polar orthorhombic (Pca21) ZrO₂ with Ga on 6.25% of the cation sites and compensating vacancies on 1.56% of the O sites, film orientation (001), biaxial strain -3%, one Zr₃₀Ga₂O₆₃ SQS, switching path: uniform, polar ↔ spacer layer swap; r2SCAN meta-GGA (remark: the same calculation in r2SCAN+rVV10 missed its lab check; real films switch at far lower fields); intrinsic coercive field from the path's steepest slope (forward) 8.6 MV/cm; intrinsic coercive field from the path's steepest slope (backward) 5.0 MV/cm
β-Si₃N₄, Mg–Hf complex (Mg_Si–Hf_Si), minimum-energy configuration at every charge state; HSE06 hybrid DFT (remark: the supercell may bias an open shell's anisotropy; not checked against measurements); slope of the formation energy with tensile biaxial strain in the (001) plane (charge -1, Fermi level at the valence band top) -423 meV/%; slope of the formation energy with tensile strain under uniaxial stress along [100] (charge -1, Fermi level at the valence band top, minimum over orientations) -278 meV/%; slope of the formation energy with tensile strain under uniaxial stress along [100] (charge -1, Fermi level at the valence band top, maximum over orientations) -3 meV/%
Nb substituted for one Ti atom 2.2 Å below the TiN(100) surface; r2SCAN+rVV10 on rescaled rev-vdW-DF2 geometries (remark: the same calculation in rev-vdW-DF2 missed its lab check on pure metals; run without spin, though it may be magnetic; reference state: run without spin, though it may be magnetic); segregation energy (from the like site 4.2 Å deep, negative if this site is favored) -0.03 eV
MgF₂ (bulk) (space group P42/mnm), etch reaction MgF2(s) + 2 C2H6(g) → Mg(C2H5)2(g) + 2 HF(g); r2SCAN+rVV10; overall reaction energy per atom removed 9.00 eV
zinc-blende ZnS (space group F-43m), Cr on Zn's site, net spin 3 μB at charge +1 and 4 μB at charge 0; DD-r2SCAN (remark: such values missed their lab check); relaxation energy (charge +1, from the geometry of charge 0) 0.48 eV; Huang Rhys factor (charge +1, from the geometry of charge 0) 19; effective phonon energy (charge +1, along the +1/0 configuration coordinate) 23 meV; relaxation energy (charge 0, from the geometry of charge +1) 0.49 eV; Huang Rhys factor (charge 0, from the geometry of charge +1) 20; effective phonon energy (charge 0, along the +1/0 configuration coordinate) 23 meV
zircon (ZrSiO₄), vacancy–La complex (V_O–La_Zr), charge +2, spin 1/2, about C1 symmetry, nucleus: Zr with 8 O at 2.05 to 2.31 Å, 2.12 Å from the atom with the most spin; HSE06 hybrid DFT (remark: the defect's images may have set the spin's place); quadrupole coupling eQVzz/h of ⁹¹Zr -21.9 MHz; field-gradient asymmetry η 0.74; net spin on the atom (in its Voronoi cell) -0.014 electrons; net s spin on the atom (in its PAW sphere) -0.003 electrons; net p spin on the atom (in its PAW sphere) -0.001 electrons; net d spin on the atom (in its PAW sphere) -0.010 electrons
H at the coincidence interface of Cu(111) with Al-terminated wurtzite AlN(0001), most stable interstitial site, one solute atom per 0.72 nm², matched at 13:9 surface cells, rotated by 13.9°, AlN strained by -2.2% and -2.2%; r2SCAN meta-GGA (remark: not checked against measurements; an idealized interface, with no sites tried inside the AlN); segregation energy from an interstitial site in bulk Cu (negative if bound) -0.38 eV
decomposition step of surface-bound cyclic CCHCHCHCHCH to cyclic CCCHCHCHCH plus adsorbed H on Ir(100); RPBE//rev-vdW-DF2; activation barrier from the adsorbed reactant 0.25 eV
fluorinated β-Ga₂O₃(010) with 11.6×10¹⁴ F/cm², top Ga atom (originally bonded to 3 F and 2 O) carrying 1 CF3COO (the surface has 1 F fewer), 1.37 nm² supercell; r2SCAN+rVV10 (remark: the surface is metastable, as it has a lower form); Bader charge of the Ga atom 2.12 e; total Bader charge of the ligands -0.65 e; outward displacement of the Ga atom 0.16 Å; length of the Ga atom's shortest bond to the surface 1.91 Å; number of the Ga atom's remaining bonds to the surface 5
amorphous phase of InGaZnO₄ (3 K/ps quench), O atom (bonded to 1 In, 2 Ga and 1 Zn; 3.79 Å from the defect) at an O vacancy with one H 3.4 Å away (charge -1; as H on metal; the missing O was bonded to 2 Ga and 2 Zn; the metals nearest to the vacant site are Zn at 1.3 Å, Zn at 1.6 Å, Ga at 2.3 Å, In at 2.8 Å and Ga at 3.2 Å); HSE06 on r2SCAN geometries (remark: such values missed their lab check; a learned potential made the glass; it may ionize in a larger cell; metals trap two of the electrons, and in HSE06 such forms are almost never as stable as charge +1; the sign means little, as η is near 1); quadrupole coupling C_Q of ¹⁷O -3.20 MHz
HfSiO4 (space group I41/amd), B on Si's site next to P on Si's site, charge -1, spin 1/2, about C1 symmetry, nucleus: O with 1 P at 1.68 Å and 2 Hf at 2.11 to 2.14 Å, 1.68 Å from the atom with the most spin; HSE06 hybrid DFT (remark: this charge is never the stable one); net p spin on the atom (in its PAW sphere) 0.120 electrons
MgO, vacancy–Li complex (V_O–Li_Mg), charge -1, atom: O with 5 Mg at 2.04 to 2.08 Å and 1 Li at 2.17 Å, 2.2 Å from the defect; PBEsol ΔSCF on r2SCAN geometries (remark: such values missed their lab check); core-level O 1s binding-energy shift (relative to the perfect crystal) -0.80 eV
zinc-blende SiGe (space group F-43m), Fe on Si's site, an ordered alloy, charge 0, spin 2, about C3v symmetry, nucleus: Fe with 4 Ge at 2.42 to 2.47 Å, part of the defect and with the most spin; DD-PBE0 on HSE06 geometries (remark: transition-metal guests' couplings missed their lab check; the orbital term is left out, and may be large); isotropic ⁵⁷Fe hyperfine coupling a -4.63 MHz; axial ⁵⁷Fe hyperfine coupling b (A∥ = a + 2b) -1.03 MHz
SiO₂/Si(001) interface, Si atom (bonded to 1 P at 2.29 Å and 3 Si at 2.34 to 2.41 Å; bonded to the added P; 1.9 Å into the Si from the interface) at a Si dangling bond (backed by three Si, a model of the Pb1 centre) with P in place of the Si (charge 0; 0.6 Å into the Si from the interface) in a stack; HSE06 ΔSCF (remark: atoms' shifts narrowly missed their lab check; one small model of the interface; the frozen core made Si's shifts 12% too large in test molecules); core-level Si 2p binding-energy shift (relative to the same atom without the defect) 0.38 eV
HfZrO₄ (space group #7), Ta–Ga complex (Ta_Hf–Ga_Hf), polar orthorhombic phase, Hf and Zr in alternate (001) planes, charge -1, spin 1/2, about C1 symmetry, nucleus: Zr with 7 O at 2.08 to 2.29 Å, 3.39 Å from the atom with the most spin; HSE06 hybrid DFT (remark: hardly checked against measurements for such a metal; the isotropic part is numerically unsure by about 3 MHz; the isotropic part lacks core polarization); isotropic ⁹¹Zr hyperfine coupling a -7.15 MHz
Pt adatom on free-standing 1L 1H-TaS₂ with one V_Ta point defect; rev-vdW-DF2 (remark: not checked against measurements; a trap on the path costs more to leave; leaving the opening costs more); barrier to pass through the sheet from where it lands 0.08 eV